Simulation summary

Calculations on HfPdAgIn (space group F-43m) with PET-OMAD-S (machine-learned potential) (remark: without LO-TO splitting) yield a top zone-centre optical mode of 148 cm^-1. Calculations on monoclinic Ga3AlN3P (space group Cm, No. 8) with GGA-PBEsol (remark: without LO-TO splitting) yield a top zone-centre optical mode of 599 cm^-1. Calculations on monoclinic Cd2SrBr5Cl (space group Cm, No. 8) with GGA-PBEsol (remark: without LO-TO splitting) yield a top zone-centre optical mode of 192 cm^-1. With SevenNet-0 (machine-learned potential), we obtain for TiCu2Al (space group F-43m) (remark: without LO-TO splitting) a top zone-centre optical mode of 289 cm^-1. With r²SCAN, we obtain for Al2ZrO5 (space group Cmcm) (remark: without LO-TO splitting) a top zone-centre optical mode of 857 cm^-1. Calculations on tetragonal Rb2PoCl6 (space group I4/m, No. 87) with DFT-LDA (remark: without LO-TO splitting) yield a top zone-centre optical mode of 286 cm^-1. With PET-OMat-S (machine-learned potential), we obtain for Zr2AuGa (space group I4/mmm) (remark: without LO-TO splitting) a top zone-centre optical mode of 206 cm^-1. Calculations on rhombohedral Sn2AuSb (space group R-3m, No. 166) (+3% (0001) biaxial strain) with HSE (remark: without LO-TO splitting) yield a top zone-centre optical mode of 121 cm^-1. With rVV10, we obtain for Sn2GeS3Se3 (space group P3m1) (remark: without LO-TO splitting) a top zone-centre optical mode of 310 cm^-1. Calculations on CdSnS2 (space group C2/m) with GGA-PBEsol (remark: without LO-TO splitting) yield a top zone-centre optical mode of 241 cm^-1. Calculations on tetragonal SnAu4Sb (space group P4mm, No. 99) with r²SCAN (remark: doubtful: it relaxed to a cell whose proportions differ from the given one's by over 8%; without LO-TO splitting) yield a top zone-centre optical mode of 156 cm^-1. With GGA-PBEsol, we obtain for tetragonal In2AuSbTe2 (space group I-4m2, No. 119) (remark: without LO-TO splitting) a top zone-centre optical mode of 174 cm^-1.